Simulation summary

crystal  space group  functional  remark  result
orthorhombic Ba2 Fe1 S3  Pnma, No. 62  r2SCAN+rVV10  -  maximum spin moment within an atomic sphere 3.24 μB; E(best non-AM order) − E(best AM order) -25 meV per magnetic atom
orthorhombic B4 O7 Yb1  Pmn2_1, No. 31  r2SCAN meta-GGA  -  mean atomic volume 8.1 A^3/atom
tetragonal Nb1 Pd12 Sc3  P4/mmm, No. 123  r2SCAN meta-GGA  -  dNN(Nb–Pd) 2.75 Å; Pd–Pd nearest-neighbor distance 2.75 Å; dNN(Sc–Pd) 2.75 Å
monoclinic F1 Mo1 O4 Tm1  P2_1/c, No. 14  r2SCAN meta-GGA  -  VB1–VB2 splitting 0.02 eV
orthorhombic In2 Si2 Ti5  Cmce, No. 64  r2SCAN meta-GGA  -  Si–Si nearest-neighbor distance 2.38 Å; dNN(Ti–Si) 2.47 Å; dNN(Ti–In) 2.82 Å
quadruple perovskite PrMn7O12  C2/m, No. 12  r2SCAN+U  4f levels left out  calculated total gap width in the non-metallic spin channel 4.10 eV
PbMn7O12  Im-3  r2SCAN+U  -  dNN(Mn–O) 1.93 Å; dNN(Pb–O) 2.70 Å
hexagonal Al3 Co1 Ti2  P6_3/mmc, No. 194  r2SCAN meta-GGA  -  unscreened Drude plasma frequency ħω_p 2.49 eV; minimum unscreened plasma energy over polarizations 2.39 eV; position of the lowest plasmon resonance 17.65 eV; solar energy absorption of an opaque layer 43 %; visible light transmission (VLT) through a 10 nm film 21 %; hyperbolic bandwidth 0.00 eV